Ti0.5Zr0.5Si2 in Cmcm, random alloy by DFT (r2SCAN) -> formation energy from the elements -0.57 eV per atom
Ni0.5Pd0.5Te2 in P-3m1, trigonal, randomly substituted solid solution by r²SCAN+rVV10 -> formation energy from the elements -0.29 eV per atom